First-principles data

[r2SCAN meta-GGA] glassy Ni55W45, no spin polarization, coordination shell cut off at Σr_cov + 0.45 Å (remark: a learned potential made the glass): mean bond length between neighboring nickel atoms = 2.51 Å, mean Ni-W distance = 2.67 Å, mean bond length between neighboring tungsten atoms = 2.93 Å